DFT results

- Ba16GdSc15O40 (P1, no. 1): r2SCAN meta-GGA density 5.33 g/cm³, energy above competing phases 56 meV/atom, cohesive energy 6.31 eV/atom
- Mn4H17P9O23 (P1, no. 1): r2SCAN+U+rVV10 density 2.35 g/cm³, energy above competing phases 29 meV/atom
- CeNdAl2O6 (R32, no. 155): r2SCAN+U density 6.75 g/cm³, energy above competing phases 2 meV/atom
- TaMnAl6 (P4/mmm, no. 123): r2SCAN meta-GGA density 5.56 g/cm³, energy above competing phases 13 meV/atom, cohesive energy 4.38 eV/atom, states at Fermi level 0.20 per eV per atom
- Ag2Cu2TeO6 (C2/m, no. 12): r2SCAN meta-GGA density 6.24 g/cm³, energy above competing phases 11 meV/atom, cohesive energy 3.70 eV/atom
- Tl4In2Cr3Hf3Se16 (P2, no. 3): r2SCAN meta-GGA density 6.35 g/cm³, energy above competing phases 40 meV/atom, cohesive energy 3.91 eV/atom, states at Fermi level 0.28 per eV per atom
- tetragonal tantalum metal (P42/mnm, no. 136): DFT (PBEsol) density 16.63 g/cm³, energy above competing phases 13 meV/atom, states at Fermi level 0.82 per eV per atom; vs experimental value: density 16.326 g/cm³ (β)
- CsBa20O20 (Fmmm, no. 69): r2SCAN+rVV10 density 4.94 g/cm³, energy above competing phases 98 meV/atom, cohesive energy 5.16 eV/atom, states at Fermi level 0.04 per eV per atom